Simulation summary

We ran r2SCAN ΔSCF on r2SCAN+rVV10 geometries on an N atom (in C2H6N; bonded to 2 C, and to Al of the surface) of reacted Ta(NMe2)5 (split into C8H24N4Ta (on Al and O) and C2H6N (on Al)) on clean (0001)-oriented α-Al2O3 surface (areal coverage of 0.73 per square nanometer) (remark: its lab check passed, but had no case like this; other products may be lower) and found that its N 1s XPS binding energy referred to the vacuum level of the surface before adsorption and calibrated to a single measured peak is 402.00 eV.

We ran optB88-vdW//r2SCAN+rVV10 on the reaction RuO3(OH)* + H2 → RuHO2(OH)2* on Cu2O(100) with 5.6 bridging OH per nm² (a model of copper's native oxide), carrying the product of O-H* + RuO4 → O-RuO3(OH)* (surface cell area 1.43 nm²) (remark: not checked against measurements; its electronic state is in doubt; the precursor's own reaction is doubtful) and found that its energy of the adsorbed products relative to the separated reactants is -0.15 eV.

When the displacement of H2O from [RuF4(H2O)2]⁻ by F⁻ to form [RuF5(H2O)]²⁻ in water is calculated with LC-ωPBE-D3(BJ)/SMD//B3LYP-D4 with no outer waters (remark: the same calculation in ωB97M-V/SMD missed its lab check; the method's mean absolute error on like measurements is 8.8 log units), the log K for binding at 25 °C is 6.6.

We ran ωB97M(2)//PBE0-D3(BJ) on the gas-phase reaction InMe2(iBu) → InMe2 + iBu (remark: not checked against measurements) and found that its bond dissociation energy at 298 K (as an enthalpy) is 258.7 kJ/mol.

We ran RPBE//rev-vdW-DF2 on the dissociation step *Ti(CH3)(NH)Cl3 → *Ti(CH3)Cl3 + *NH on the (100) facet of TiN terminated by both N and Ti (remark: the barrier may be too low, as DFT didn't follow the whole path) and found that its activation energy from the adsorbed reactant is 2.05 eV.

We ran r2SCAN + a Boltzmann size-effect model on half-Heusler MgPdSb [F-43m, cubic] (J ∥ [110] on (001), single crystal, Fuchs-Sondheimer-type diffuse surfaces with p = 0) (remark: not checked against measurements; its bulk resistivity comes from a calculation that missed its lab check) and found that its 295 K resistivity of a 5 nm-thick film is 21.1 μΩ·cm, its 295 K resistivity of a 10 nm-thick film is 16.0 μΩ·cm and its 295 K resistivity of a 20 nm-thick film is 13.1 μΩ·cm.

When the gas-phase dissociative electron attachment e⁻ + TaH2Cl3 → TaHCl3 + H⁻ is calculated with CCSD(T)//ωB97X-D3(BJ) (remark: not checked against measurements), the 0 K thermochemical limit for the reaction is 1.85 eV.

When a Si vacancy near the interface of HfO2/SiO2 on Si0.75Ge0.25(001) strained to Si (7.3 Å into the Si0.75Ge0.25 from interface 1, the upper (001) face of Si0.75Ge0.25 against SiO2, at a site bonded to 2 Ge + 2 Si) is calculated with HSE (remark: one site in one model), the total spin magnetic moment (q = +1) is 1 μ_B, the minimum Ge–Ge distance across the vacancy (q = +1) is 3.16 Å and the highest Hirshfeld atomic spin density, on Si, q = +1 is 0.48 μ_B.

When C penetration into Mo(110) (1.8 × 10¹⁴ C atoms/cm², migration from the most favorable site no deeper than 2.15 Å to the most favorable one 2.15–4.3 Å deep) is calculated with BEEF-vdW + harmonic transition-state theory on rescaled rev-vdW-DF2 geometries and vibrations, the lg(k/s⁻¹) at 200 °C is -8.5, the lg(k/s⁻¹) at 300 °C is -4.8 and the lg(k/s⁻¹) at 400 °C is -2.1.

When a substitutional Mo impurity at the Zr site (MoZr) in PZT 50/50 [R3m, rhombohedral] is calculated with HSE, the zero-phonon transition energy for hole capture by the q = +1 defect is 2.28 eV, the lattice relaxation energy for hole capture by the +1 charge state is 1.12 eV, the avg. phonon energy (h⁺ capture at q = +1) is 68 meV, the classical activation energy for non-radiative capture of a hole by the defect with charge +1 is 0.29 eV, the Eem (radiative h⁺ capture, initial charge +1) is 1.15 eV and the photoluminescence linewidth at 300 K for recombination of a valence-band hole with the defect in charge state +1 is 0.70 eV.

We ran B2GP-PLYP-D3(BJ)//ωB97X-D3(BJ) on gaseous Nb(NH2)3 (name: triamidoniobium) (remark: not checked against measurements; a ground state's spin is unsure) and found that its AEA is 0.14 eV and its anion vertical electron detachment energy (VEDE) is 0.72 eV.

We ran a collision-limit estimate on CCSD(T)//PBE0-D3(BJ) on the gas-phase reaction Ta(NtBu)Br3 → Ta(NtBu)Br2 + Br (remark: not checked against measurements) and found that its upper-bound log10 k(p→∞) at 200 °C, with k in s⁻¹ is -27.6, its upper-bound log10 k(p→∞) at 300 °C, with k in s⁻¹ is -19.7 and its upper-bound log10 k(p→∞) at 400 °C, with k in s⁻¹ is -14.1.

When the gas-phase ligand-exchange reaction RhH(CO)4 + SiH2Cl2 → RhCl(CO)4 + SiH3Cl is calculated with ωB97X-D3(BJ), the Rh–H bond distance (reacting bond, first reactant) is 1.58 Å, the Rh-H Mayer BO (reacting bond, reactant 1) is 0.78, the Hirshfeld partial charge on the Rh atom of the first reactant is 0.16 e, the r(Si-Cl) for the reacting bond of reactant 2 is 2.04 Å, the MBO of the reacting Si–Cl bond in reactant 2 is 1.18 and the Hirshfeld charge on Si in the second reactant is 0.35 e.

We ran r2SCAN+rVV10 on r2SCAN geometries on one impact of a neutral 5 eV Ar atom on graphite (0001) substrate (θi = 45° from the normal, impact parameters b1 = 2.00 Å and b2 = 1.01 Å (both top-layer C), Ts = 0 K, at F_max on the projectile) (remark: not checked against measurements; one trajectory, not a mean) and found that its potential energy with respect to the substrate at rest and the projectile at infinite separation is 1.79 eV.

We ran PBEsol + Boltzmann transport with a constant relaxation time on TiPdGe [P-62m] (r2SCAN structure) (remark: the same calculation in r2SCAN missed its lab check on Hall coefficients for a constant mean free path; the mean Hall coefficient's sign depends on the scattering that is assumed) and found that its ordinary RH at 295 K (H ∥ a, low-field limit, negative if electron-like) is 12.5 ×10⁻¹⁰ m³/C, its low-field ordinary Hall coefficient RH at 295 K for B ∥ c is 17.3 ×10⁻¹⁰ m³/C and its orientation-averaged normal Hall coefficient at 295 K (low field, negative for n-type conduction) is 14.1 ×10⁻¹⁰ m³/C.

We ran ωB97M-V/SMD//B3LYP-D4 with no outer waters on [Co(H2O)6]²⁺ + H2P2O7²⁻ = [Co(H2P2O7)(H2O)4] + 2 H2O (aqueous) (ligand, in any protonation state: pyrophosphate) (remark: this method missed its lab check; the method's mean absolute error on like measurements is 8.1 log units) and found that its log K for binding at 25 °C is 12.8 and its standard reaction Gibbs energy at 25 °C is -73.1 kJ/mol.

When the gas-phase insertion SiH3N(CH3)2 + SiCl2 → CH3N(CH3)SiH2SiHCl2 is calculated with ωB97M-V//ωB97X-D3(BJ) (remark: this method missed its lab check on activation energies), the singlet TS enthalpy relative to isolated reactants (T = 298 K) is 38.0 kJ/mol.

We ran transition-state theory on optB88-vdW//r2SCAN+rVV10 on RuO4 adsorbed on a full inhibitor layer of CF3COOH (bound by CF3COOH + OH* → C2O2F3* + H2O; 3.4 per nm²) on a-SiO2 with a surface OH coverage of 4.1 per nm² (surface cell area 1.45 nm²) (remark: not checked against measurements; one patch of a glass that a learned potential made; the slab has a lower form; with estimated vibrations) and found that its Arrhenius activation energy Ea,des for desorption of the intact molecule, T = 250 °C is 0.38 eV, its common logarithm of k_des in s⁻¹ for the molecularly adsorbed species leaving intact at 150 °C is 10.9, its common logarithm of k_des in s⁻¹ for the molecularly adsorbed species leaving intact at 250 °C is 11.7 and its common logarithm of k_des in s⁻¹ for the molecularly adsorbed species leaving intact at 350 °C is 12.3.

When interstitial H near the interface of nitrided SiO2 on 4H-SiC(11-20) (site in a-SiO2 at 5.5 Å from interface no. 1, bound to 1 O in the +1 state and to 1 Si in the -1 state) is calculated with HSE (remark: one site in one model; shallow levels aren't counted; its depth differs with its charge), the stable charge state q at EF = EV (4H-SiC) is 1 e and the stable defect charge in the n-type limit (EF = E_CBM) of 4H-SiC is -1 e.

We ran rev-vdW-DF2 on solid Mg(C13H25N2)2 (C13H25N2 has SMILES CC(=CC(C)=NC(C)(C)C)[N-]C(C)(C)C) (4 formula units per primitive cell of the P21/c molecular crystal) and found that its density ρ is 1.098 g/cm³ and its lattice parameter along the unique axis is 17.227 Å.

We ran PBEsol on r2SCAN+rVV10 geometries on Ruddlesden-Popper Sr2TiO4 ((001) film at +3% biaxial strain, space group Fmm2, the ideal Ruddlesden-Popper cell's axes a ≤ b) (remark: this method missed its lab check; functionals give different space groups) and found that its ε∞,aa is 4.90, its electronic dielectric constant ε∞ along b is 4.90 and its ε∞ along c is 4.80.

We ran ωB97M-V//ωB97X-D3(BJ) on the gas-phase dissociation TiCpH⁻ → TiCp⁻ + H (remark: not checked against measurements; a ground state's spin is unsure; more diffuse functions might bind the anion more) and found that its dissociation energy at 0 K is 2.89 eV.

When molybdenum ad-atom on a single freestanding sheet of 2H-phase MoSe2 is calculated with HSE (remark: the same atoms are lower as another defect; such values missed their lab check), the (+/0) donor level above the valence band is 1.13 eV, the (+/0) donor level below the conduction band is 0.85 eV and the ε(+1/0) vs. vacuum is -4.59 eV.

We ran PBE0-D3(BJ) on r2SCAN+rVV10 geometries on the reaction Si-H + HF → Si-F + H2 of one molecule with one Si-H bond in a-SiN:H with 20 at.% H (Si44N62H26 model) (mean from a sample of 3 typical bonds) (remark: the same calculation in r2SCAN+rVV10 missed its lab check on reaction energies; the glass is a bond-switching model) and found that its reaction energy ΔE (from the isolated molecule and bare glass, byproduct released as gas, negative if favorable) is -1.27 eV.